Task: estimate the r2SCAN result for Hf₄ON in P2₁/c.
Answer: bulk modulus 187 GPa

Task: estimate the r2SCAN result for SrScF₅ in Immm.
Answer: bulk modulus 68 GPa

Task: estimate the r2SCAN result for 2H-LiTaSe2 in P63/mmc.
Answer: bulk modulus 76 GPa

Task: estimate the r2SCAN result for K4Zr5O12 in P-3m1.
Answer: bulk modulus 139 GPa

Task: estimate the r2SCAN result for Sc₆CrRu₅ in Cmmm.
Answer: bulk modulus 135 GPa

Task: estimate the r2SCAN result for Ta₂Si₂O₈(SO₄) in Cc.
Answer: bulk modulus 80 GPa

Q: What does r2SCAN give for ordered ScSb₀.₂₅As₀.₇₅ in Cmmm?
A: The bulk modulus is 86 GPa.

Q: What does r2SCAN give for Y₆In₂BO in Fm3̄m?
A: The bulk modulus is 76 GPa.